gas-phase reaction AsH2(OH) → AsH + H2O
functional: PBE0-D3(BJ)
remark: not checked against measurements
reaction enthalpy at 298 K: 118.7 kJ/mol
reaction entropy at 298 K and 1 bar: 134 J/(mol K)

4-layer WSe2 with AbA BcB CbC BcB stacking, stacking listed bottom to top, anions in uppercase
functional: HSE06 on r2SCAN+rVV10 geometries
remark: not checked against measurements
valence band edge E_v at the zone centre relative to the vacuum above the top surface: -5.264 eV
proportion of the valence-band-edge state localised in layer 1 from the bottom: 8 %
proportion of the valence-band-edge state localised in layer 2 from the bottom: 39 %
proportion of the valence-band-edge state localised in layer 3 from the bottom: 42 %
proportion of the valence-band-edge state localised in layer 4 from the bottom: 11 %
E_CBM at wave vector 0.53 × ΓK w.r.t. the vacuum above the top surface: -3.607 eV

the gas-phase dissociative electron attachment e⁻ + CH2FCF3 → CH2FCF2 + F⁻, parent molecule: 1,1,1,2-tetrafluoroethane
functional: ωB97M-V//ωB97X-D3(BJ)
remark: not checked against measurements
minimum energy thermochemically required for the reaction at 0 K: 2.06 eV

Si2N2O (amorphous), reaction Si-N + HBr → Si-Br + H-N of one molecule with one Si-N bond, single bond of length 1.73 Å chosen for a low saddle-point energy, nearest neighbours 1 O and 3 N for the attacked Si and 3 Si for the leaving N, angles to the bond at the latter 93° and 156°
functional: PBE0-D3(BJ) on r2SCAN+rVV10 geometries
remark: the same calculation in r2SCAN+rVV10 missed its lab check on reaction energies; a learned potential made the glass; the attacked bond doesn't fully break
energy change on reaction, starting from the free gas and the gas-free glass (negative when favoured): 0.01 eV

formation of the NO2⁺/O⁻ ion pair in electron collisions with free NO3 molecules, parent molecule: the neutral radical of the nitrato ligand
functional: ωB97M-V//ωB97X-D3(BJ)
remark: not checked against measurements
minimum energy thermochemically required for the reaction at 0 K: 10.24 eV

5-layer stack of GaS in AbbA BccB AbbA BccB AbbA stacking, stacking listed bottom to top, anions in uppercase
functional: rev-vdW-DF2
remark: not checked against measurements
cell parameter a (kept at the isolated-layer value): 3.600 Å
areal binding energy per interlayer interface: 15.91 meV/Å^2
change in electrostatic potential from the bottom vacuum to the top vacuum: 0.0 mV
out-of-plane 2D polarization (positive upward): 0.000 pC/m

β-gallium(III) oxide [C2/m, No. 12], H in an interstitial position paired with a native O interstitial, charge -1, C1 but nearly Cs symmetry, local vibrational mode: the 2nd highest of 5, a bend or wag of H across its bond to O
functional: r2SCAN
ν_harm: 1113 cm-1

a-Si:H with 10 at.% H (H12Si108 model), one H2O molecule
functional: transition-state theory on r2SCAN+rVV10
remark: not checked against measurements; a learned potential made the glass; for the intact gas, which may also react with the glass; uncertain by an order of magnitude or more; a real film may be far more permeable; in some cells the gas is partly an ion, which semilocal DFT favours, or a lower path may be missing, or what the saddle joins is unconfirmed, or one of the path's saddles is unconfirmed, so the barrier may be too low
log10 permeability in mol/(m s Pa) at 200 °C (dilute-gas limit, median of 5 cells): -43.7
log10 permeability in mol/(m s Pa) at 400 °C (dilute-gas limit, median of 5 cells): -35.4

RuCl/Al-terminated RuAl(100) with an I precoverage of 5.6 nm⁻², surface cell area 1.07 nm²
functional: r2SCAN+rVV10//rev-vdW-DF2
remark: the same calculation in rev-vdW-DF2 missed its lab check on clean surfaces
formation energy referenced to solid Ru and gas-phase HCl and H2: 0.23 eV
change in adsorbate binding energy from the clean surface (positive = weakened, negative = strengthened): 0.47 eV

Sn + Os system (two neutral atoms in free space), lowest electronic state found, relative to the separated-atom limit
functional: scalar-relativistic MP2
remark: not checked against measurements; lacks spin-orbit coupling, which matters here
interaction energy ΔE_int at 1.1 Å: 190.2 eV
interaction energy ΔE_int at 1.2 Å: 122.6 eV
interaction energy ΔE_int at 1.3 Å: 78.94 eV
interaction energy ΔE_int at 1.4 Å: 50.70 eV
interaction energy ΔE_int at 1.5 Å: 32.38 eV
interaction energy ΔE_int at 1.6 Å: 20.50 eV

CH3/CoSi2(111) (Si-terminated, Si precoverage 16.1 nm⁻²), surface cell area 1.12 nm²
functional: rev-vdW-DF2
adsorbate net charge from Bader charge analysis: -0.61 e
work function shift upon adsorption: -0.27 eV
highest-frequency harmonic mode of the adsorbate: 3026 cm-1

free-standing HfO2 slab (parent phase: tetragonal P42/nmc, orientation: (112), cation layers: 7), indexed with a = 3.6 Å, b = 3.6 Å, c = 5.2 Å, no adsorbates
functional: HSE06 on r2SCAN+rVV10 geometries
remark: not checked against measurements; the film left that phase as it relaxed, and what it became depends on the search
slab energy in excess of the bulk crystal divided by the total area of both surfaces: 1.513 J/m^2
relative energy ΔE referenced to monoclinic P21/c bulk: 645.3 meV per cation
absolute value of the vacuum-level discontinuity across the film: 0.19 eV

wurtzite Al0.75Sc0.25N with Zn on 4.17% of the cation sites and Zr on 4.17% of the cation sites, stress-free, one quasi-random Al32Sc12Zr2Zn2N48 cell
functional: r2SCAN
remark: the same calculation in r2SCAN+rVV10 missed its lab check
kt²: 16.2 %

wurtzite aluminum nitride [P6_3mc, No. 186], vanadium on the Al site
functional: r2SCAN with HSE06 band edges
remark: this method missed its lab check on levels
ZPL of the conduction-band-to-defect transition (initial charge state +1): 2.99 eV
reorganization energy for electron capture by the q = +1 defect: 0.75 eV
mean phonon energy of the q → q − 1 electron-capture transition with q = +1: 92 meV
Huang–Rhys factor S (lower bound, electron capture, q = +1): 8.2
classical nonradiative multiphonon (NMP) barrier for electron capture in charge state +1: 1.66 eV
spectral width of the emission at T = 300 K (e⁻ capture, initial q = +1): 0.64 eV

gas-phase reaction Zr(NMe2)3(SMe) → Zr(NMe2)3 + SMe
functional: r2SCAN-D4//PBE0-D3(BJ)
remark: not checked against measurements
bond-breaking enthalpy at 298 K: 359.4 kJ/mol

4-layer MoS2 with AbA BcB AbA BcB stacking, stacking read from the bottom up, capitals denote anions, doped in a symmetric double-gate geometry, carrier temperature 300 K, ions clamped, steps taken as upper minus lower vacuum after extrapolating each to halfway between the outermost atomic planes
functional: LDA
remark: the same calculation in r2SCAN+rVV10 missed its lab check
electrostatic potential step at p = 3×10¹³ cm⁻²: -89.3 mV
electrostatic potential step at p = 1×10¹³ cm⁻²: -91.9 mV
electrostatic potential step at p = 0.3×10¹³ cm⁻²: -87.8 mV
electrostatic potential step without doping: -84.9 mV
out-of-plane potential step at electron sheet concentration n_s = 0.3×10¹³ cm⁻²: -85.3 mV
out-of-plane potential step at electron sheet concentration n_s = 1×10¹³ cm⁻²: -82.3 mV